| compound | space group | system | theory | remark | result |
|---|---|---|---|---|---|
| ordered Sc₀.₁₂₅Al₀.₈₇₅N | Cm | iridium on the aluminum site, an ordered alloy, on the 2a site with 4 N neighbours at a mean 1.91 Å, with the pure elements as reservoirs | rev-vdW-DF2 with HSE06 band edges | not checked against measurements | energy of defect formation with the Fermi level at the gap centre 6.85 eV; thermodynamically stable charge state at E_F = E_VBM + E_g/2 0.00 e |
| trigonal tellurium | - | interstitial silver atom, with the pure elements as reservoirs | r2SCAN+rVV10 with HSE06 band edges | an unsure finite-size correction; a lower state may be missing; not checked against measurements | energy of defect formation with the Fermi level at the gap centre 0.78 eV; thermodynamically stable charge state at E_F = E_VBM + E_g/2 1 e |
| ordered In₀.₂₅Al₀.₇₅As | P4̄3m | yttrium on the aluminum site, an ordered alloy, with the pure elements as reservoirs | HSE06 | a hybrid suits this metal reservoir poorly; not checked against measurements | energy of defect formation with the Fermi level at the gap centre -0.46 eV; thermodynamically stable charge state at E_F = E_VBM + E_g/2 0.00 e; E_f(q = 0, E_F = E_VBM) -0.46 eV |
| ordered In₀.₂₅Al₀.₇₅P | P4̄3m | interstitial silicon atom, an ordered alloy, with the pure elements as reservoirs | rev-vdW-DF2 with HSE06 band edges | a lower state may be missing; not checked against measurements | energy of defect formation with the Fermi level at the gap centre 3.57 eV; thermodynamically stable charge state at E_F = E_VBM + E_g/2 2 e |
| ordered Ga₀.₈₇₅Al₀.₁₂₅As | F4̄3m | chromium on the aluminum site, an ordered alloy, with the pure elements as reservoirs | rev-vdW-DF2 with HSE06 band edges | not checked against measurements | energy of defect formation with the Fermi level at the gap centre 2.13 eV; thermodynamically stable charge state at E_F = E_VBM + E_g/2 0.00 e |
| ordered AlSb₀.₇₅As₀.₂₅ | P4̄3m | chromium on the aluminum site, an ordered alloy, with the pure elements as reservoirs | rev-vdW-DF2 with HSE06 band edges | not checked against measurements | energy of defect formation with the Fermi level at the gap centre 1.96 eV; thermodynamically stable charge state at E_F = E_VBM + E_g/2 0.00 e |
| Ge4Se3S | P-1 | Pb on Ge's site, an ordered alloy, on the 2i site with 1 S + 2 Se neighbours at a mean 2.53 Å, with the pure elements as reservoirs | HSE06 | not checked against measurements | energy of defect formation with the Fermi level at the gap centre -0.60 eV; thermodynamically stable charge state at E_F = E_VBM + E_g/2 0.00 e; E_f(q = 0, E_F = E_VBM) -0.60 eV |
| indium monoantimonide | - | selenium on the antimony site, with the pure elements as reservoirs | r2SCAN+rVV10 with HSE06 band edges | an unsure finite-size correction; not checked against measurements | energy of defect formation with the Fermi level at the gap centre -0.74 eV; thermodynamically stable charge state at E_F = E_VBM + E_g/2 1 e |
| ordered Ga₀.₅Al₀.₅Sb | P4̄m2 | lithium on the gallium site, an ordered alloy, with the pure elements as reservoirs | rev-vdW-DF2 with HSE06 band edges | not checked against measurements | energy of defect formation with the Fermi level at the gap centre 0.42 eV; thermodynamically stable charge state at E_F = E_VBM + E_g/2 -2 e |
| LiNbO3-type lithium metatantalate | - | platinum on the lithium site, with the pure elements as reservoirs | r2SCAN with HSE06 band edges | not checked against measurements | energy of defect formation with the Fermi level at the gap centre 4.75 eV; thermodynamically stable charge state at E_F = E_VBM + E_g/2 3 e |
| zinc-blende ZnS | F-43m | Si on S's site, with the pure elements as reservoirs | HSE06 | not checked against measurements | energy of defect formation with the Fermi level at the gap centre 5.10 eV; thermodynamically stable charge state at E_F = E_VBM + E_g/2 0.00 e; E_f(q = +4, E_F = E_VBM) 1.87 eV; E_f(q = +2, E_F = E_VBM) 3.04 eV; E_f(q = +1, E_F = E_VBM) 3.97 eV; E_f(q = 0, E_F = E_VBM) 5.10 eV |
| luzonite Ga₀.₇₅Al₀.₂₅As | P4̄3m | gadolinium on the aluminum site, an ordered alloy, with the pure elements as reservoirs | HSE06 | the guest's 4f shell is frozen; not checked against measurements | energy of defect formation with the Fermi level at the gap centre 0.18 eV; thermodynamically stable charge state at E_F = E_VBM + E_g/2 0.00 e; E_f(q = 0, E_F = E_VBM) 0.18 eV |